Simulation summary

bare (0001) face of ruthenium, reaction AlEt3 → AlEt2* + Et* (AlEt3 = triethylaluminium) at a full inhibitor layer of aniline (bound by aniline → C6H6N* + ½ H2; 1.9 per nm²), less one molecule per cell,, cell footprint 1.57 nm² by r2SCAN+rVV10 (remark: an unconfirmed saddle) -> Bader partial charge on the reacting Ru atom in the transition-state structure 0.08 e, Bader partial charge on the reacting Al atom in the transition-state structure 2.09 e, Bader partial charge on the reacting C atom in the transition-state structure -0.25 e